{"compound": "hexagonal YN6", "space_group": "P63/m", "method": "r²SCAN", "second-highest principal plasma energy divided by the highest": 0.52}
{"compound": "cubic LiMgAgIn", "space_group": "F-43m", "method": "r²SCAN", "second-highest principal plasma energy divided by the highest": 1}